DFT results

At the r²SCAN+rVV10 level, CsMgSb (P4/nmm) shows a volume per atom of 35.7 A^3/atom.
At the r2SCAN meta-GGA level, Hf4TlC2Bi3 (Amm2) shows a volume per atom of 22.1 A^3/atom.
At the r2SCAN meta-GGA level, In5Al3(BO3)8 (R-3) shows a volume per atom of 9.5 A^3/atom.
According to r2SCAN meta-GGA, ZrAsP (C2/m) has a volume per atom of 19.1 A^3/atom.